Crystal & Symmetry & System & measured & Theory & Remark & Result \\
\hline
lime (CaO) & - & under 4 GPa pressure & CaO (phase not stated) at ambient pressure: electron mass = 0.68 m_e (700 to 800 K, polaron, Hall mobility) & DFT-LDA & - & me* 0.52 m0 \\
C15 Laves phase BaPt2 & - & - & - & rev-vdW-DF2 & - & average DOS within approximately ±0.2 eV of the Fermi level 0.619 states/eV per atom \\
ordered W0.5Mo0.5Ge0.5Si0.5 & Pmm2 & - & - & DFT (PBEsol) & - & lowest Γ-point phonon frequency excluding acoustic modes (imaginary reported as negative) 98.45 cm-1; λe-ph 0.241; electron mean free path at 300 K 11.88 nm \\
Cu3TaS4 & I-42m & - & - & optB88-vdW & doubtful: it includes the strain energy of another functional's geometry & formation energy per atom -0.66 eV/atom \\
Ta2MoCN2 & Amm2 & - & - & r2SCAN meta-GGA & without LO-TO splitting & highest Γ-point phonon frequency 763 cm-1 \\
intermetallic PtCu3 & Pm-3m & - & - & DFT (PBEsol) & - & Hill-averaged Poisson ratio 0.352; longitudinal wave velocity of the polycrystalline aggregate 4.679 km/s; transverse sound velocity vt of the polycrystalline aggregate 2.235 km/s; elastic-constant Debye temperature TD 323.7 K \\
AuCu3-type ScIn3 & Pm-3m & - & - & r2SCAN+rVV10 & doubtful: it includes the strain energy of another functional's geometry & formation energy per atom -0.42 eV/atom \\
beryllium & P63/mmc & - & resistivity = 3.12 μΩ cm (in the basal plane, 298 K) & r2SCAN meta-GGA & doubtful & phonon contribution to the basal-plane electrical resistivity at 300 K 2.828 uOhm cm \\